Calculated properties

With r2SCAN+D3(BJ), we obtain for C₆H₆N₂O₂Te [P1̄, no. 2] (+2% equibiaxial strain in (001), other strain components zero) a calculated band gap Eg of 2.40 eV.
With vdW-DF3-opt2, we obtain for HfNbSe₄ [P3̄m1, no. 164] a calculated band gap Eg of 0.00 eV.
Calculations on Ag₃TlZrS₄ [P4̄3m, no. 215] (-0.5% (001) biaxial strain) with DFT (PBEsol) yield a calculated minimum direct energy gap of 2.450 eV.
With PET-MAD-S 1.6 (machine-learned potential), we obtain for HfTaV₂C₄ [C2/m, no. 12] (+1.5% uniaxial strain parallel to [100]) a mean atomic volume of 10.4 Å3/atom.
Calculations on Pd₂AgCu₂In [P6̄m2, no. 187] (external pressure of 16 GPa) with r2SCAN meta-GGA yield a DOS near EF (about ±0.2 eV) of 0.328 states/eV per atom.
With SevenNet-l3i5 (machine-learned potential), we obtain for Hf3ZrO8 [P-4m2] a mean atomic volume of 11.4 Å3/atom.
With r2SCAN meta-GGA, we obtain for YZnIn [P-62m] a mean atomic volume of 22.6 Å3/atom.
With HSE06 hybrid DFT, we obtain for sodium monouranate [Pbam, no. 55] (+1.5% [100]/[010] shear strain) a calculated minimum direct energy gap of 3.889 eV.
Calculations on Sc5Co4Sb [P4/mmm] (spins alternating (110) planes) with DFT (PBEsol) yield a total magnetic moment per atom of 0.03 Bohr magnetons per atom.
Calculations on InPS₃Se [P1, no. 1] with DFT (PBEsol) yield a calculated band gap Eg of 1.93 eV.
With DFT (PBEsol), we obtain for Ni₂AgCu₅ [C2/m, no. 12] (+3% uniaxial strain parallel to [001]) a mean atomic volume of 11.9 Å3/atom.
With HSE06 hybrid DFT, we obtain for NiCu₅Sn₂ [Pmm2, no. 25] (constrained to the AgCu₅Sn₂ lattice) a calculated band gap Eg of 0.00 eV.
Calculations on C₇H₁₀N₂O₂ [P1̄, no. 2] (external pressure of 6 GPa) with rVV10 (remark: doubtful: the cell isn't fully relaxed) yield a lowest Γ-point phonon frequency excluding acoustic modes (imaginary reported as negative) of 101.4 cm-1.
With r2SCAN meta-GGA, we obtain for CaMg₅Se₆ [C2/m, no. 12] a lattice constant a of 6.797 Å, a length of lattice vector b of 11.78 Å, a lattice parameter c of 6.793 Å, a volumetric mass density of 4.114 g/cm³, a mean nearest-neighbour (NN) spacing of 2.707 Å and a ∠(a, c) of the conventional cell of 109.5 degrees.
With rigid-ion Morse (force field), we obtain for lithium barium orthosilicate [I4̄2m, no. 121] (constrained to the Li₂BaGeO₄ lattice) a C44 of 23.55 GPa, a ν_VRH of 0.297, a polycrystalline P-wave velocity of 4.981 km s⁻¹, a polycrystalline shear wave velocity of 2.676 km s⁻¹ and an elastic Debye temperature θD of 378.1 K.
Calculations on OsS₂Cl₁₂ [C2/m, no. 12] with r2SCAN+rVV10 (remark: doubtful: it includes the strain energy of another functional's geometry) yield an enthalpy of formation of -0.46 eV per atom.
Calculations on AsRhF₆ [R3̄, no. 148] with DFT (PBEsol) yield an enthalpy of formation of -1.76 eV per atom.
With vdW-DF, we obtain for Mg₃HfRh₈ [P3m1, no. 156] a calculated band gap Eg of 0.00 eV.
Calculations on VB₄ [Immm, no. 71] (constrained to the MnB₄ lattice) with DFT (PBEsol) yield a calculated band gap Eg of 0.00 eV.
With TASK, we obtain for Be₂STe [I4̄2d, no. 122] a hole effective mass mh* harmonically averaged over directions of 0.567 mₑ.
With PET-OMAD-S (machine-learned potential), we obtain for Zn₂InSn₂ [I4/mmm, no. 139] (remark: doubtful: the cell is unstable against strain in DFT) a C11 of 45.03 GPa, a C12 of 62.66 GPa, a C13 of 38.77 GPa, a C33 of 60.55 GPa and a C44 of 18.00 GPa.
With GW (G0W0@HSE06), we obtain for HfSn₂PtS₈ [P3m1, no. 156] a calculated minimum direct energy gap of 2.408 eV and a median of the energy distribution of optical transitions of 5.681 eV.
Calculations on IrCo2AgAl4 [R-3m] with HSE06 hybrid DFT yield an enthalpy of formation of -0.39 eV per atom.
Calculations on Zn₂Pd₃Pt₃ [Pmmm, no. 47] with SevenNet-0 (machine-learned potential) yield an enthalpy of formation of -0.33 eV per atom.